Computed values

A Si dangling bond (backed by three Si, a centre of the Pb family) near the interface of SiO2 layer on Si(110) (1.0 Å into Si from interface 1, E_F = E_VBM(Si), H2 molecule reference) was studied in HSE06 (remark: one site in one model; not checked against measurements), where its formation energy from the H-passivated site (charge +1) equals 1.10 eV, its formation energy from the H-passivated site (charge 0) equals 1.18 eV and its formation energy from the H-passivated site (charge -1) equals 2.10 eV.